Calculated properties

compound	space group	system	theory	remark	result
LiAlH₂	Cmcm, No. 63	-	DFT (PBEsol)	-	energy of formation -0.08 eV per atom
CrRh3	Pm-3m	-	rVV10	-	volume 13.9 Å³ per atom
NbW3	P4/mmm	-	HSE06 hybrid DFT	without LO-TO splitting	top optical phonon 268 cm⁻¹
Rb₄HgSb₂	R3̄m, No. 166	-	PET-OMAD-S+D3(BJ) (machine-learned potential)	-	elastic constant C44 6.09 GPa; Poisson's ratio (Hill average) 0.288; longitudinal speed of sound in a polycrystal 2.415 km/s; transverse speed of sound in a polycrystal 1.319 km/s; elastic Debye temperature 123.8 K
HgSc2Se2Te2	C2	-	r2SCAN meta-GGA	-	mean electron mass 0.42 electron masses
CdLuNO	Pmma, No. 51	-	r2SCAN-L	-	volume 15.5 Å³ per atom
MgAu₂SiSe₄	Pmn2₁, No. 31	-	PET-MAD-S 1.6 (machine-learned potential)	-	bulk modulus 22 GPa
BaNiSn₃	I4mm, No. 107	+2% isotropic strain within the (001) plane	LDA (VWN)	-	density of states within about 0.2 eV of the Fermi level 0.426 states/eV per atom